DFT results

At the TM level, a S-on-O substitution (SO) in pyrite-type RuO2 (1 in every 32 substituted) (remark: doubtful: it includes the strain energy of another functional's geometry) shows an energy of substitution of 2.3 eV.

At the DFT-LDA level, La3GeS2(11-20) in P-3m1 (8.5 Å thin film) (remark: doubtful: it includes the strain energy of another functional's geometry) shows a surface energy of 1.2 J m-2.